Simulation summary

Q: What does DFT-r2SCAN give for a (001)-oriented surface of rock salt SeSn (film 9.0 angstroms in thickness)?
A: The E_surf is 0.3 J m-2.